Calculated properties

Crystal & System & Method & Remark & Shortest bond length Ru-Ru [Å] & Longest bond length Ru-Ru [Å] & Bond length Ru-C (to the adsorbate) [Å] \\
\hline
clean Ru(0001) surface & surface Ru atom (bonded to 9 Ru, and to C of the adsorbate; level with the adsorbate-free surface's top heavy atom) beside the adsorbed product of the step aniline → NHPh* + H* (aniline dissociates at a bond to H), adsorbate coverage of 0.99 per nm² & r2SCAN+rVV10 & the product may have lower forms & 2.60 & 2.74 & 2.17 \\